r²SCAN predicts that a Sn–N defect pair (Sn_Hf–N_i) in m-hafnium oxide (charge +2, C1 symmetry, local vibrational mode: the highest of 2) (remark: its lab check passed, but had no case like this) has a harmonic frequency ω of 1109 cm^-1, a harmonic frequency ω with nitrogen-15 substituted for the defect's nitrogen-14 atom of 1085 cm^-1 and an ω_harm (¹⁶O→¹⁸O, one O at 1.35 Å from defect N) of 1093 cm^-1.

HSE06-D3(BJ)//r2SCAN+rVV10 gives the etch step *AlF + HF(g) → *AlF-F + H (on 1 N) (HF splitting its H-F bond) on AlN(0001), with three F for every four top Al atoms (1.00 nm² cell, site where one nitrogen atom initially has bonds of 1.91, 1.91, 1.91 and 1.91 Å to aluminum) (remark: one edge is a state of the slab's back; the polar slab has an unscreened field; the saddle covers only a later part of the step) a calculated thin-slab band gap including surface states at the transition state of 3.90 eV.

rev-vdW-DF2 predicts that the elementary step Al(N(CH3)2)3* + TiCl4* → Al(N(CH3)2)3Cl* + TiCl3* on γ-TiAl(110) with Al termination (remark: this method missed its lab check) has an energy barrier measured from the isolated adsorbed reactants of 1.07 eV.

LDA gives defective anatase TiO2 (16 f.u. cell, 2 O → N, 1 O vacancy) (cell relaxed to zero stress, most favorable configuration found, in space group Pm) (remark: not checked against measurements) a calculated bandgap of 1.79 eV.